First-principles data

formula	system	functional	QTAIM (Bader) charge of the reacting Fe atom at the transition state [e]
OH-terminated α-cristobalite SiO2(101), 4.9 single SiOH/nm²	reaction O-Fe(C5H5)* + O3 → O-Fe(C5H5O3)* (oxidant's insertion; following O-H* + FeCp2 → O-Fe(C5H5)* + CpH; the grafted Fe is bonded to one O and one OH of the surface), 1.63 nm² cell	r2SCAN+rVV10	1.24